Calculated properties

We ran HSE06@PBE on TeI2 (space group P42/mnm) and found that its calculated E<sub>g</sub> (direct) is 1.484 eV.